We ran DFT (PBE) on a (001)-oriented film of Al₃Ru₂ (approx. thickness 7 Å, Ni instead of the outermost Al) and found that its average nearest-neighbor distance is 2.527 Å, its thickness between the outermost atoms is 5.280 Å and its distance from a substituted site to the nearest host atom in the film is 2.503 Å.

We ran HSE06@PBE on an As₂Ga₃P(100) slab [Imm2] (3.9 Å thick) and found that its electron affinity (EA) is 3.42 eV.

When Sb substituting for S in ZrSSe [P63mc] (1 in 8) is calculated with r2SCAN+D3(BJ) (remark: doubtful), the DOS near E_F (about ±0.4 eV) is 0.305 states/eV per atom.

We ran PBE+D3 on a neutral P-on-Al antisite (next to 4 P) in Al3P2As [P3m1] (24-atom cell, from the pure elements) (remark: doubtful: it includes the strain energy of another functional's geometry) and found that its E_form is 2.71 eV.

We ran DFT (PBEsol) on HgZnSe2 [P63mc] and found that its Voigt–Reuss–Hill shear modulus is 18.94 GPa, its Young's modulus E in the Hill approximation is 51.11 GPa, its C11 is 78.81 GPa, its C12 is 44.68 GPa, its C13 is 40.35 GPa and its C33 is 101.5 GPa.

We ran PET-OMat-S+D3(BJ) (machine-learned potential) on ordered SnS₀.₅Se₁.₅ [P2₁/m] and found that its ΔH_f is -0.42 eV atom⁻¹.

When an atomically thin sheet of silicon monoarsenide is calculated with GLLB-SC, the harmonic average of the effective mass of holes over crystal directions is 0.381 m0.

When a phosphorus atom occupying a sulfur lattice site (PS) (site 6 of 8) in Mo₂NbS₈W [P1] (substituted fraction x = 1/16) is calculated with r2SCAN meta-GGA (remark: doubtful: it includes the strain energy of another functional's geometry), the substitutional energy is 2.00 eV.

We ran PET-OMAD-S+D3(BJ) (machine-learned potential) on AlAs₂In₂Sb [Imm2] (remark: without LO-TO splitting) and found that its highest Γ-point phonon frequency is 337 cm-1.

We ran DFT (PBEsol) on a HfNTi(010) slab [Cmmm] (15.1 Å thick) and found that its DOS near E_F (about ±0.2 eV) is 0.755 states/eV per atom.

We ran HSE06 hybrid DFT on a tin atom occupying a gallium lattice site (SnGa) in a sheet of AlGaO₃ (substituted fraction x = 1/7) (remark: doubtful) and found that its ionization energy is 7.74 eV.

When a CsCl-type FeV(110) slab (6.1 Å thick) is calculated with DFT (PBE), the surface energy σ is 2.46 J m⁻².

We ran DFT (PBEsol) on an iron atom occupying a manganese lattice site (FeMn) in manganous sulfide [R3̄m] (substituted fraction x = 1/14) and found that its substitutional energy is 0.73 eV.

When As₂S₃Y₄ [P6̄m2] is calculated with r2SCAN meta-GGA, the frequency of the highest optical mode at Γ in the computed cell is 375.9 cm-1.

When the (010) surface of Si3Ge2Sn [Imm2] (6.0 Å film, hydrogen-capped) is calculated with DFT (PBEsol), the E_surf with the bulk solid and H₂ molecules as reference states is 0.247 J m⁻².

We ran DFT (PBE) on Hf₂N₂S [P6₃/mmc] and found that its minimum optical phonon frequency ω_min at the Γ point (imaginary modes negative) is 49.24 cm-1, its average high-frequency dielectric constant is 8.637 and its static refractive index n(0) averaged over directions is 2.939.